Q: What does the study of a defect (r2SCAN, against HSE06's band edges, with one trapped carrier's self-interaction removed) give for a Li interstitial in brookite (titanium dioxide)?
A: The defect formation energy at mid-gap under the most favorable growth conditions is -1.15 eV and the formation energy of the interstitial with the Fermi level at midgap, referenced to the pure element is -2.93 eV.

Task: estimate the the study of a defect (r2SCAN, against HSE06's band edges) result for a Li interstitial in tetragonal HgMgSi₂P₄ (#82).
Answer: defect formation energy at mid-gap under the most favorable growth conditions 0.82 eV and formation energy of the interstitial with the Fermi level at midgap, referenced to the pure element -0.55 eV

Task: estimate the the study of a defect (r2SCAN, against HSE06's band edges) result for S vacancy in Mg3ZnS4 (P-43m).
Answer: defect formation energy at mid-gap under the most favorable growth conditions 2.33 eV

Task: estimate the the study of a defect (r2SCAN+rVV10, against HSE06's band edges) result for a H interstitial in monoclinic BiSb₇Te₁₂ (#12).
Answer: defect formation energy at mid-gap under the most favorable growth conditions 1.71 eV

Task: estimate the the study of a defect (r2SCAN, against HSE06's band edges) result for an Al atom occupying a Ge lattice site in pyrite-type GeN₂.
Answer: defect formation energy at mid-gap under the most favorable growth conditions -0.92 eV

Task: estimate the the study of a defect (r2SCAN, against HSE06's band edges) result for a Mg interstitial in X2-scandium oxyorthosilicate.
Answer: defect formation energy at mid-gap under the most favorable growth conditions 0.41 eV and formation energy of the interstitial with the Fermi level at midgap, referenced to the pure element -1.09 eV

Task: estimate the the study of a defect (r2SCAN, against HSE06's band edges) result for interstitial Mg in fergusonite LuNbO4 (C2/c).
Answer: defect formation energy at mid-gap under the most favorable growth conditions 0.16 eV and formation energy of the interstitial with the Fermi level at midgap, referenced to the pure element -1.56 eV

Q: What does the study of a defect (r2SCAN, against HSE06's band edges) give for a H interstitial in tetragonal SnInCuSe₄ (#82)?
A: The defect formation energy at mid-gap under the most favorable growth conditions is 1.26 eV.